First-principles data

Task: estimate the PET-OMat, Reuss's bound at 300 K (on a structure that the potential relaxed and DFT didn't) result for monoclinic Cl₆GdNaRb₂ [P2₁/c, no. 14].
Answer: KR (300 K, MLIP) 15 GPa

Task: estimate the PET-OMat, Reuss's bound at 300 K (on a structure that the potential relaxed and DFT didn't) result for monoclinic BMnO₃ [C2/c, no. 15].
Answer: KR (300 K, MLIP) 121 GPa

Q: What does a learned potential, Reuss's bound at 300 K, on a structure that the potential relaxed and DFT didn't give for cubic GeNiZn [F4̄3m, no. 216]?
A: The KR (300 K, MLIP) is 112.2 GPa.

Task: estimate the PET-MAD, Reuss's bound at 300 K (on a structure that the potential relaxed and DFT didn't) result for tetragonal thorium orthosilicate [I4₁/amd, no. 141].
Answer: KR (300 K, MLIP) 161 GPa

Q: What does a learned potential, Reuss's bound at 300 K, on a structure that the potential relaxed and DFT didn't give for trigonal CrLaO₆Te [P3̄1c, no. 163]?
A: The KR (300 K, MLIP) is 145.9 GPa.

Q: What does PET-OMat, Reuss's bound at 300 K, on a structure that the potential relaxed and DFT didn't give for rhombohedral AlH₆O₁₂U₃ [R3̄, no. 148]?
A: The KR (300 K, MLIP) is 41 GPa.

Task: estimate the PET-MAD, Reuss's bound at 300 K (on a structure that the potential relaxed and DFT didn't) result for rhombohedral cadmium cyanamide [R3̄m, no. 166].
Answer: KR (300 K, MLIP) 80 GPa

Task: estimate the PET-OMat, Reuss's bound at 300 K (on a structure that the potential relaxed and DFT didn't) result for CsUSbO6 [Imma].
Answer: KR (300 K, MLIP) 83 GPa

Q: What does PET-OMat, Reuss's bound at 300 K (on a structure that the potential relaxed and DFT didn't) give for LiCa2Al3 [P63/mmc]?
A: The KR (300 K, MLIP) is 33 GPa.

Task: estimate the PET-OMat, Reuss's bound at 300 K (on a structure that the potential relaxed and DFT didn't) result for CrReO4F2 [P1].
Answer: KR (300 K, MLIP) 39 GPa